Computed values

| Formula | Space group | Theory | Atomic volume [Å³/atom] |
|---|---|---|---|
| BaB6O10 | P2_13 | r²SCAN | 12 |
| Na2Ba3Ca5B6N12 | P2/m | r²SCAN | 15 |
| Nb12InSi4C6Bi | P-6 | r²SCAN | 15 |
| Co2VSi | Fm-3m | r²SCAN | 11 |